First-principles data

Calculations on Ni(pyrazine)2SnF6 with r2SCAN-D4 geometry with van der Waals radii yield a pore-limiting diameter of 3.03 Å.
With our DFT code (rVV10), we obtain for [Ni(TiF$_{6}$)(pyrazine)2]_n (ε = +0.5%) a pore-limiting diameter of 3.27 Å, a BE of CO$_{2}$ of 65.5 kJ/mol, a BE of C$_{2}$H$_{2}$ of 66.1 kJ/mol and an E$_{b}$(Xe) of 46.8 kJ/mol.
With our DFT code (PBE-D4), we obtain for [Mg(TiF$_{6}$)(pyrazine)2]_n (ε = +1%) a pore-limiting diameter of 3.59 Å, a BE of CO$_{2}$ of 46.4 kJ/mol, a BE of C$_{2}$H$_{2}$ of 50.0 kJ/mol and an E$_{b}$(Xe) of 31.6 kJ/mol.
Calculations on the TiF$_{6}$-pillared magnesium framework with 1:1 aminopyrazine and pyrazine linkers with our DFT code (PBE-D4) yield a pore-limiting diameter of 3.09 Å, a BE of CO$_{2}$ of 42.9 kJ/mol, a BE of C$_{2}$H$_{2}$ of 48.6 kJ/mol and an E$_{b}$(Xe) of 34.5 kJ/mol.
Calculations on Ni(pyz)2(ZrF$_{6}$) with our DFT code (PBE-D4) yield a pore-limiting diameter of 2.96 Å, a BE of CO$_{2}$ of 61.6 kJ/mol, a BE of C$_{2}$H$_{2}$ of 60.3 kJ/mol and an E$_{b}$(Xe) of 36.6 kJ/mol.
With our DFT code (PBE-D4), we obtain for Cd(pyrazine)(triazine)NbOF5 at +2% strain a pore-limiting diameter of 4.28 Å, a BE of CO$_{2}$ of 39.6 kJ/mol, a BE of C$_{2}$H$_{2}$ of 39.4 kJ/mol and an E$_{b}$(Xe) of 35.7 kJ/mol.
With r2SCAN-D4 geometry with van der Waals radii, we obtain for Ni(pyrazine)2ZrF6 at +0.6% strain a pore-limiting diameter of 3.03 Å.
With VASP (PBE-D3), we obtain for Mg(tetrazine)2SiF6 a pore-limiting diameter of 2.27 Å, a BE of CO$_{2}$ of 48.4 kJ/mol, a BE of C$_{2}$H$_{2}$ of 53.2 kJ/mol and an E$_{b}$(Xe) of 29.3 kJ/mol.